{"compound": "orthorhombic V₄Pd", "space_group": "Fmmm, #69", "method": "GGA-PBEsol", "incompressibility [GPa]": 205}
{"compound": "Ag4Cu2Sn2SOTe6", "space_group": "Cm", "method": "MACE-MPA-0 (machine-learned potential)", "incompressibility [GPa]": 39}
{"compound": "orthorhombic Ti₅SnGa₂O₂", "space_group": "Amm2, #38", "method": "MACE-MPA-0 (machine-learned potential)", "remark": "doubtful: the cell is unstable against strain in DFT", "incompressibility [GPa]": 125}
{"compound": "YZnAsO", "space_group": "P4/nmm", "method": "GGA-PBEsol", "incompressibility [GPa]": 83}
{"compound": "hexagonal Nb₃Ni₂", "space_group": "P6₃/mmc, #194", "method": "HSE", "incompressibility [GPa]": 180}
{"compound": "Cd6Ni", "space_group": "R-3", "method": "SevenNet-l3i5 (machine-learned potential)", "incompressibility [GPa]": 57}
{"compound": "tetragonal ordered Cd₀.₂Hg₀.₈Se", "space_group": "I4̄, #82", "method": "GGA-PBEsol", "incompressibility [GPa]": 52}
{"compound": "orthorhombic Ba₃SiO", "space_group": "Imma, #74", "method": "r²SCAN", "incompressibility [GPa]": 42}